(11-20) ordered K0.5Na0.5I surface (R-3m), 4.7 Å thick film by HSEsol → electron affinity 1.77 eV
(10-10) 6H-zinc sulphide surface, 4.4 Å thick film by GGA-PBE → electron affinity 4.24 eV [expt.: ZnS (phase not stated): electron affinity 3.9 eV (300 K)]
ZrPtSe4, sheet by GGA-PBE → electron affinity 4.84 eV
Pb3Br4Cl2, freestanding sheet by GGA-PBE → electron affinity 4.27 eV
Ge4H, freestanding sheet by r²SCAN → electron affinity 4.20 eV
(110) pyrite-type zinc diselenide surface (Pa-3), 9.0 Å thick film by HSE → electron affinity 3.99 eV
(100) ordered Sn0.5Ge0.5O2 surface (Cmmm), 12.9 Å thick film by GGA-PBEsol → electron affinity 7.20 eV
(11-20) ordered Cd0.6Zn0.4S0.6Se0.4 surface (R3m), 4.0 Å thick film by AM05 → electron affinity 3.42 eV